Formula  Space group  Functional  Net moment [μB/atom]
scheelite-type hafnium silicate  -  PBE0  0.00
Li2SrCu2P2  P63/mmc  HSE06 hybrid DFT  0.00